Computed values

With RPBE on r2SCAN geometries, we obtain for one impact of a neutral 25 eV Ar atom on fluorinated monoclinic HfO2(-111), with 18.3 F per nm², after adding 3.1 HF per nm² (incident along the normal, aimed at a point 0.1 Å from the highest Hf atom, on a line that passes 0.82 Å from F 1.7 Å above the top and 0.10 Å from Hf at the top, slab at 0 K, at the moment of the greatest force on the projectile) (remark: not checked against measurements; one trajectory, not a mean) a potential energy referenced to the undisturbed surface and a distant projectile of 7.31 eV. With PBEsol on r2SCAN geometries, we obtain for one impact of a neutral 5 eV F atom on Si(100)-(2×1), with one F on each dimer atom (incident along the normal, aimed at a point 0.1 Å from the highest Si atom, on a line that passes 0.59 Å from F 1.5 Å above the top and 0.10 Å from Si at the top, slab at 0 K, at the moment of the greatest force on the projectile) (remark: not checked against measurements; one trajectory, not a mean) a potential energy referenced to the undisturbed surface and a distant projectile of -0.38 eV. Calculations on one impact of a neutral 25 eV He atom on clean (100) surface of tungsten (incident along the normal, on a line that passes 1.86 Å from W at the top and 1.99 Å from W at the top, slab at 0 K, at the moment of the greatest force on the projectile) with r2SCAN+rVV10 on r2SCAN geometries (remark: not checked against measurements; one trajectory, not a mean) yield a potential energy referenced to the undisturbed surface and a distant projectile of 22.37 eV. Calculations on one impact of a neutral 25 eV Kr atom on clean (0001) surface of ruthenium (incident along the normal, on a line that passes 0.77 Å from Ru at the top and 1.30 Å from Ru 2.0 Å below the top, slab at 0 K, at the moment of the greatest force on the projectile) with r²SCAN (remark: not checked against measurements; one trajectory, not a mean) yield a potential energy referenced to the undisturbed surface and a distant projectile of 12.90 eV.